DFT results

Mn3Sb, (111) slab, t ≈ 9 Å, outermost Mn atoms replaced with Ni by PBEsol+SOC → magnetic moment 0.97 μB/atom
LiMnAs [P4/nmm], neutral Mn-on-Li antisite, 24-atom cell, from the pure elements by DFT (LDA) (remark: doubtful: it includes the strain energy of another functional's geometry) → ΔEf 2.34 eV
YCo2BGe [I4mm, no. 107], (100) surface plane, film 7.4 angstroms in thickness by r2SCAN+rVV10 → calculated band-gap energy 0.00 eV
hcp gold, Cu_Au center, 1 out of 36 by DFT-PBEsol (remark: doubtful) → near-Fermi-level density of states (DOS, window half-width ≈ 0.4 eV) 0.322 states/eV per atom
Hf2Zr3Sb3 [P6_3/mcm, no. 193], Sb_i (q = 0) center, supercell size: 32 atoms by DFT-HSE06 → near-Fermi-level density of states (DOS, window half-width ≈ 0.4 eV) 0.561 states/eV per atom
beta-dinickel diphosphate by DFT-PBEsol (remark: not the ground state) → magnetic moment 0.36 μB/atom
RuCu6Ni2 [Immm, no. 71] by DFT-r2SCAN → compression modulus 183 GPa
HfFe4Al [F-43m, no. 216], Hf_Al (q = 0) center, supercell size: 24 atoms by DFT-HSE06 → near-Fermi-level density of states (DOS, window half-width ≈ 0.4 eV) 0.472 states/eV per atom, DOS spin polarization near EF -36.11 %, total spin moment ms of the cell 33.57 Bohr magnetons, largest local magnetic moment (spin contribution) 2.658 Bohr magnetons
magnesium aluminium oxide spinel [Fd-3m, no. 227], Ni_Mg center, 1 out of 8 by DFT-r2SCAN (remark: doubtful: the run may have ended in a false, metastable or unconverged electronic or spin state) → substitution energy 5.00 eV
Mg4PdBi [C2/c, no. 15], Bi_Mg (q = 0) center (4-fold site), supercell size: 24 atoms by DFT-HSE06 → near-Fermi-level density of states (DOS, window half-width ≈ 0.4 eV) 0.282 states/eV per atom
SnGe8Si3 [P1, no. 1], Ga_Ge center (site 6 of 8), 1 out of 16 by DFT-r2SCAN → cell length a 4.003 angstrom, b-axis lattice constant 6.979 angstrom, c lattice constant 10.67 angstrom, avg. dopant–NN distance (4 neighbors) 2.422 angstrom, change in cell volume per atom 0.069 %
Ca2AgGa3Al4 [P-4m2, no. 115], Ag_Ca (q = 0) center, relative to the pure elements, supercell of 30 atoms by SevenNet-0 (machine-learned potential) → ΔEf 2.14 eV